When a V_O–H complex near the m-HfO2(001)/a-SiO2 interface (1.5 Å from interface 1 in m-HfO2) is calculated with HSE06 (remark: one site in one model; a metastable level; this method missed its lab check), the trap level Et(+1/0) above EV of monoclinic HfO2 is 4.78 eV.